DFT results

amorphous gallium-zinc oxide (5:1 Ga:Zn), O atom (bonded to 3 Ga at 1.82 to 2.01 Å), defect-free, quenched sample 3 | HSE06 on r2SCAN geometries (remark: such values missed their lab check; a learned potential made the glass) | NQCC C_Q for ¹⁷O 7.04 MHz
amorphous In-Ga-Zn oxide (In:Ga:Zn = 2:1:1), O atom (bonded to 1 In, 2 Ga and 1 Zn; 3.10 Å from the defect) at an O vacancy with one H 2.1 Å away (charge -1; as H on metal; the missing O was bonded to 2 Ga and 1 Zn; the metals nearest to the vacant site are Ga at 1.6 Å, Zn at 1.9 Å, Ga at 1.9 Å, Ga at 2.7 Å and Zn at 3.4 Å) | LAK on r2SCAN geometries (remark: such values missed their lab check; a learned potential made the glass; it may ionize in a larger cell; metals trap two of the electrons, and in HSE06 such forms are almost never as stable as charge +1) | NQCC C_Q for ¹⁷O -1.51 MHz
amorphous mixed oxide of indium, gallium and zinc in the atomic proportions 3:1:2, O atom (bonded to 1 In and 3 Zn; to 1 In and 4 Zn without the defect; 2.74 Å from the defect) at an O vacancy with one H 2.8 Å away (charge -1; as H on metal; the missing O was bonded to 2 In, 1 Ga and 1 Zn; the metals nearest to the vacant site are In at 1.5 Å, In at 2.1 Å, Zn at 2.2 Å, Ga at 2.2 Å and Ga at 3.4 Å) | r2SCAN (remark: such values missed their lab check; a learned potential made the glass; metals trap two of the electrons, and in HSE06 such forms are almost never as stable as charge +1) | NQCC C_Q for ¹⁷O -2.03 MHz | asymmetry η_Q of the quadrupole coupling tensor 0.77
amorphous mixed oxide of indium, gallium and zinc in the atomic proportions 2:3:1, O atom (bonded to 1 In and 2 Ga at 1.88 to 2.08 Å), defect-free, quenched sample 4 | r2SCAN (remark: such values missed their lab check; a learned potential made the glass) | NQCC C_Q for ¹⁷O 5.09 MHz | asymmetry η_Q of the quadrupole coupling tensor 0.74
amorphous indium-gallium oxide (1:2 In:Ga), O atom (bonded to 1 In and 2 Ga; to 2 In and 2 Ga without the defect; 3.41 Å from the defect) at interstitial H (charge -1; as a hydroxyl; nearest metals In at 2.5 Å, In at 2.5 Å, In at 2.5 Å, Ga at 2.9 Å and Ga at 3.1 Å) | LAK on r2SCAN geometries (remark: such values missed their lab check; a learned potential made the glass; metals trap two of the electrons, and in HSE06 such forms are almost never as stable as charge +1; includes a lasting rearrangement of the glass) | NQCC C_Q for ¹⁷O 5.74 MHz
amorphous In-Ga-Zn oxide (In:Ga:Zn = 5:1:6), O atom (bonded to 2 In and 2 Zn; 3.71 Å from the defect) at an O vacancy (charge 0; the missing O was bonded to 2 In and 1 Ga; nearest metals In at 1.6 Å, Ga at 1.7 Å, In at 2.4 Å, Zn at 3.3 Å and In at 3.6 Å) | HSE06 on r2SCAN geometries (remark: such values missed their lab check; a learned potential made the glass; it may ionize in a larger cell) | NQCC C_Q for ¹⁷O 4.69 MHz
amorphous gallium-zinc oxide (2:1 Ga:Zn), O atom (bonded to 2 Ga and 1 Zn; 2.71 Å from the defect) at interstitial H (charge -1; as H on metal; nearest metals Zn at 1.6 Å, Ga at 1.9 Å, Ga at 2.9 Å, Ga at 2.9 Å and Ga at 3.0 Å) | LAK on r2SCAN geometries (remark: such values missed their lab check; a learned potential made the glass; usually not the lowest form at this charge) | NQCC C_Q for ¹⁷O 5.63 MHz
amorphous mixed oxide of indium, gallium and zinc in the atomic proportions 4:1:1, O atom (bonded to 3 In; 3.92 Å from the defect) at an O vacancy holding one H (charge +1; as H on metal; the missing O was bonded to 4 In; nearest metals In at 2.1 Å, In at 2.3 Å, In at 2.5 Å, In at 2.6 Å and Ga at 3.3 Å) | LAK on r2SCAN geometries (remark: such values missed their lab check; a learned potential made the glass) | NQCC C_Q for ¹⁷O 3.70 MHz
amorphous In-Zn oxide (In:Zn = 1:3), O atom (bonded to 4 Zn; 2.61 Å from the defect) at an O vacancy with one H 2.4 Å away (charge -1; as H on metal; the missing O was bonded to 1 In and 3 Zn; the metals nearest to the vacant site are In at 1.7 Å, Zn at 1.8 Å, Zn at 2.0 Å, Zn at 2.3 Å and In at 3.3 Å) | HSE06 on r2SCAN geometries (remark: such values missed their lab check; a learned potential made the glass; it may ionize in a larger cell; metals trap two of the electrons, and in HSE06 such forms are almost never as stable as charge +1) | NQCC C_Q for ¹⁷O -1.92 MHz
amorphous gallium-zinc oxide (1:5 Ga:Zn), O atom (bonded to 4 Zn; 3.74 Å from the defect) at an O vacancy (charge +2; the missing O was bonded to 1 Ga and 2 Zn; nearest metals Ga at 2.4 Å, Zn at 2.7 Å, Zn at 2.7 Å, Zn at 2.7 Å and Zn at 2.8 Å) | LAK on r2SCAN geometries (remark: such values missed their lab check; a learned potential made the glass) | NQCC C_Q for ¹⁷O 1.41 MHz
amorphous mixed oxide of indium, gallium and zinc in the atomic proportions 1:1:2, O atom (bonded to 1 In, 1 Ga and 1 Zn; 3.13 Å from the defect) at interstitial H (charge -1; as H on metal; nearest metals Zn at 1.6 Å, In at 1.9 Å, Ga at 2.5 Å, Ga at 3.0 Å and Ga at 3.4 Å) | LAK on r2SCAN geometries (remark: such values missed their lab check; a learned potential made the glass; usually not the lowest form at this charge; includes a lasting rearrangement of the glass) | NQCC C_Q for ¹⁷O 4.64 MHz
amorphous mixed oxide of indium, gallium and zinc in the atomic proportions 10:1:1, O atom (bonded to 3 In and 1 Zn; 3.53 Å from the defect) at interstitial H (charge -1; as a hydroxyl; nearest metals In at 2.3 Å, Zn at 2.4 Å, In at 2.5 Å, In at 2.7 Å and In at 2.9 Å) | r2SCAN (remark: such values missed their lab check; a learned potential made the glass; it may ionize in a larger cell; metals trap two of the electrons, and in HSE06 such forms are almost never as stable as charge +1; includes a lasting rearrangement of the glass) | NQCC C_Q for ¹⁷O -3.00 MHz | asymmetry η_Q of the quadrupole coupling tensor 0.89
amorphous In-Ga oxide (In:Ga = 2:1), O atom (bonded to 4 In; 3.52 Å from the defect) at an O vacancy (charge 0; the missing O was bonded to 2 In and 1 Ga; nearest metals In at 1.6 Å, Ga at 1.7 Å, In at 2.6 Å, In at 3.3 Å and In at 3.6 Å) | HSE06 on r2SCAN geometries (remark: such values missed their lab check; a learned potential made the glass) | NQCC C_Q for ¹⁷O -3.00 MHz
a-InGaZnO4 (cooling rate 270 K/ps), O atom (bonded to 1 In, 1 Ga and 1 Zn; 3.74 Å from the defect) at interstitial H (charge +1; as a hydroxyl; nearest metals Zn at 2.6 Å, In at 2.6 Å, In at 2.7 Å, Zn at 2.9 Å and Ga at 3.2 Å) | r2SCAN (remark: such values missed their lab check; a learned potential made the glass; includes a lasting rearrangement of the glass) | NQCC C_Q for ¹⁷O 4.61 MHz | asymmetry η_Q of the quadrupole coupling tensor 0.47
amorphous In2O3, O atom (bonded to 4 In at 2.13 to 2.36 Å), defect-free, quenched sample 5 | HSE06 on r2SCAN geometries (remark: such values missed their lab check; a learned potential made the glass) | NQCC C_Q for ¹⁷O 2.14 MHz
amorphous indium-zinc oxide (2:1 In:Zn), O atom (bonded to 2 In and 2 Zn at 1.95 to 2.14 Å), defect-free, quenched sample 8 | HSE06 on r2SCAN geometries (remark: such values missed their lab check; a learned potential made the glass) | NQCC C_Q for ¹⁷O 1.45 MHz
amorphous mixed oxide of indium, gallium and zinc in the atomic proportions 2:1:3, O atom (neighbours Ga at 1.92 Å (which has 5 O), In at 2.06 Å (5 O), In at 2.19 Å (5 O); 2.34 Å from the defect) at interstitial H (charge -1; as H on metal; nearest metals Zn at 1.6 Å, In at 1.9 Å, Zn at 2.4 Å, Zn at 2.5 Å and Ga at 2.9 Å) | r2SCAN (remark: such values missed their lab check; a learned potential made the glass; usually not the lowest form at this charge) | NQCC C_Q for ¹⁷O 5.85 MHz | asymmetry η_Q of the quadrupole coupling tensor 0.37
amorphous mixed oxide of indium, gallium and zinc in the atomic proportions 1:3:2, O atom (neighbours Ga at 1.84 Å (which has 3 O), Zn at 1.94 Å (4 O), Ga at 2.17 Å (5 O), In at 2.28 Å (5 O); 2.93 Å from the defect) at interstitial H (charge -1; as H on metal; nearest metals Ga at 1.6 Å, Zn at 1.8 Å, Ga at 3.1 Å, In at 3.2 Å and Ga at 3.3 Å) | r2SCAN (remark: such values missed their lab check; a learned potential made the glass; usually not the lowest form at this charge) | NQCC C_Q for ¹⁷O -2.01 MHz | asymmetry η_Q of the quadrupole coupling tensor 0.87
amorphous indium-gallium oxide (1:5 In:Ga), O atom (bonded to 3 Ga; 2.92 Å from the defect) at an O vacancy (charge 0; the missing O was bonded to 1 In and 2 Ga; nearest metals Ga at 1.3 Å, Ga at 1.8 Å, In at 2.4 Å, Ga at 3.3 Å and Ga at 3.6 Å) | HSE06 on r2SCAN geometries (remark: such values missed their lab check; a learned potential made the glass) | NQCC C_Q for ¹⁷O 5.86 MHz
amorphous mixed oxide of indium, gallium and zinc in the atomic proportions 1:2:1, O atom (bonded to 3 Ga; 3.24 Å from the defect) at interstitial H (charge +1; as a hydroxyl; nearest metals Ga at 2.3 Å, Ga at 2.6 Å, In at 2.7 Å, Ga at 2.8 Å and In at 3.0 Å) | r2SCAN (remark: such values missed their lab check; a learned potential made the glass) | NQCC C_Q for ¹⁷O 5.53 MHz | asymmetry η_Q of the quadrupole coupling tensor 0.48
amorphous mixed oxide of indium, gallium and zinc in the atomic proportions 3:2:1, O atom (bonded to 1 In, 1 Ga and 1 Zn at 1.82 to 2.16 Å), defect-free, quenched sample 4 | r2SCAN (remark: such values missed their lab check; a learned potential made the glass) | NQCC C_Q for ¹⁷O 4.70 MHz | asymmetry η_Q of the quadrupole coupling tensor 0.66
amorphous indium-zinc oxide (1:2 In:Zn), O atom (bonded to 4 Zn; 2.82 Å from the defect) (the lower in coupling of 2 such) at interstitial H (charge -1; as H on metal; nearest metals Zn at 1.8 Å, In at 2.0 Å, Zn at 2.8 Å, Zn at 3.0 Å and In at 3.0 Å) | r2SCAN (remark: such values missed their lab check; a learned potential made the glass; usually not the lowest form at this charge) | NQCC C_Q for ¹⁷O -2.68 MHz | asymmetry η_Q of the quadrupole coupling tensor 0.62
amorphous indium-gallium oxide (1:1 In:Ga), O atom (bonded to 2 In and 1 Ga; 1.90 Å from the defect) at interstitial H (charge -1; as a hydroxyl; nearest metals Ga at 2.4 Å, In at 2.5 Å, In at 2.6 Å, Ga at 3.1 Å and In at 3.2 Å) | r2SCAN (remark: such values missed their lab check; a learned potential made the glass; metals trap two of the electrons, and in HSE06 such forms are almost never as stable as charge +1; includes a lasting rearrangement of the glass; the sign means little, as η is near 1) | NQCC C_Q for ¹⁷O 3.67 MHz | asymmetry η_Q of the quadrupole coupling tensor 0.94
amorphous In-Ga-Zn oxide (In:Ga:Zn = 1:3:6), O atom (bonded to 2 Ga and 1 Zn; 3.56 Å from the defect) at an O vacancy (charge +2; the missing O was bonded to 1 Ga and 3 Zn; nearest metals Ga at 2.0 Å, Zn at 2.1 Å, Zn at 2.7 Å, Zn at 2.8 Å and Ga at 3.4 Å) | LAK on r2SCAN geometries (remark: such values missed their lab check; a learned potential made the glass) | NQCC C_Q for ¹⁷O 3.94 MHz